DFT results

formula & symmetry & system & theory & remark & result \\
\hline
pristine surface of amorphous InGaZnO4 & - & reacted SiH3(NiPr2) (split into C6H16NSi (on Ga and O) and H (on Zn)), θ = 0.86 nm⁻² & r2SCAN on r2SCAN+rVV10 geometries & one small patch, and a learned potential made the glass; other products may be lower & E_vac(with adsorbate) − E_vac(without adsorbate) -1.29 eV \\
TaSi2 & P6_222 & point defect Co_i & DFT (r2SCAN) & - & partial charge on cobalt from Bader analysis -1.99 e; Co site moment, m(Co) 0.0 μB; relaxation volume 12.7 Å³; d_min(Co-Si) 2.09 Å; d_min(Co-Ta) 2.67 Å \\